Simulation summary

| formula | symmetry | method | remark | specific surface energy [J/m2] |
|---|---|---|---|---|
| beta-Bi₂O₃(100) slab | - | r²SCAN | - | 0.39 |
| K₃VO₄(011) slab | Pnma, no. 62 | r2SCAN+rVV10 | - | 0.40 |
| Ba₆PtHf₅O₁₈(101̄4) slab | R3̄m, no. 166 | r²SCAN | - | 1.06 |
| BeSiB₂O₆(110) slab | Fdd2, no. 43 | r²SCAN | - | 1.15 |
| In₃S₄(210) slab | Fd3̄m, no. 227 | r2SCAN+rVV10 | - | 0.28 |
| NaGe₂Br₅(001) slab | C2, no. 5 | r2SCAN+rVV10 | perhaps lowered by a distortion | 0.15 |
| ThRu₃C(100) slab | Pm3̄m, no. 221 | r2SCAN+rVV10 | - | 2.50 |
| Hf₄TaNbAl₂(104) slab | Amm2, no. 38 | r²SCAN | - | 2.17 |